We ran r²SCAN+rVV10 on a lone Al adatom on Al(111) strained biaxially by +1.5% and found that its d_min(adatom–Al) at the saddle point of the lowest-energy hopping path is 2.61 angstrom, its z_TS − z_top(clean) for the lowest-barrier hop is 1.99 angstrom, its Bader partial charge at the lowest-barrier hop's transition state is 0.14 e and its abs(m_s) of the adatom from Hirshfeld partitioning, saddle point of the lowest-barrier hop is 0.00 μ_B.